Crystal; Space group; System; Theory; Remark; Result
Co2ZrSi2; I4/mmm; Ge_Si, 1 out of 10; GGA-PBEsol; -; mean density of states in a window of roughly ±0.4 eV centred on EF 0.582 states/eV per atom
MgSc2Ru4Al; P4/mmm; -; r2SCAN+SOC; -; mean density of states in a window of roughly ±0.4 eV centred on EF 0.937 states/eV per atom
Nb3GaN; Cmcm; -; GGA-PBEsol; -; "mean density of states in a window of roughly ±0.4 eV centred on EF 0.481 states/eV per atom; polycrystalline shear modulus in the Voigt-Reuss-Hill approximation 102.3 GPa; E_Hill 266.1 GPa; largest normal-mode wavenumber at the simulation cell's Brillouin-zone center 594.9 cm^-1; VRH Poisson's ratio 0.300; longitudinal sound velocity vl (polycrystalline) 6.510 km/s"
NbSn4S8Se2; P-3m1; Bi_Se, 1 out of 6; HSEsol; doubtful: the cells may differ in a second way, such as a distortion that only some of them made, so their differences needn't come from the stated change; mean density of states in a window of roughly ±0.4 eV centred on EF 0.107 states/eV per atom
Ge3Bi2Te6; Cm; Sb_Te (site 4 of 6), 1 out of 18; r2SCAN+rVV10; -; mean density of states in a window of roughly ±0.4 eV centred on EF 0.172 states/eV per atom
Ge7Si3C4; Cm; Ge_i×, supercell size: 42 atoms; GGA-PBEsol; -; mean density of states in a window of roughly ±0.4 eV centred on EF 0.179 states/eV per atom
Co2NiAgAl4; Cmmm; -; r2SCAN meta-GGA; -; mean density of states in a window of roughly ±0.4 eV centred on EF 0.451 states/eV per atom
ZrIr3B4; P6_3/m; Hf_Zr, 25% Hf substitution; r2SCAN+SOC; -; mean density of states in a window of roughly ±0.4 eV centred on EF 0.274 states/eV per atom
BaSrMg2Co2Ga4; P4/mmm; -; r2SCAN meta-GGA; -; mean density of states in a window of roughly ±0.4 eV centred on EF 0.539 states/eV per atom
Ti2RhGa3; P63/mmc; Ge substituting for Ga (11-fold site), 1 in 18; GGA-PBEsol; -; mean density of states in a window of roughly ±0.4 eV centred on EF 0.568 states/eV per atom
LaYP2; R-3m; -; PBEsol+SOC; -; mean density of states in a window of roughly ±0.4 eV centred on EF 0.158 states/eV per atom
Ti2GaN; P63/mmc; Sn substituting for Ti, 1 in 16; r2SCAN+SOC; -; mean density of states in a window of roughly ±0.4 eV centred on EF 0.422 states/eV per atom
IrGe; Pnma; -; SCAN; -; mean density of states in a window of roughly ±0.4 eV centred on EF 0.491 states/eV per atom
Fe2AgS3; Cmce; Bi_S (4-fold site), 1 out of 12; GGA-PBEsol; doubtful: it relaxed to a cell whose proportions differ from the given one's by over 8%; "mean density of states in a window of roughly ±0.4 eV centred on EF 0.740 states/eV per atom; spin polarisation in the vicinity of the Fermi level -4.29 %; M_tot per cell 0.904 μ_B; largest on-site spin moment 0.494 μ_B"
Mg3Rh2NiIn3; P-62m; In_Mg×, supercell size: 27 atoms; r2SCAN meta-GGA; -; mean density of states in a window of roughly ±0.4 eV centred on EF 0.437 states/eV per atom
Co2PdNi; P-6m2; -; AM05; -; "mean density of states in a window of roughly ±0.4 eV centred on EF 1.118 states/eV per atom; spin polarisation in the vicinity of the Fermi level -62.70 %; largest on-site spin moment 1.746 μ_B"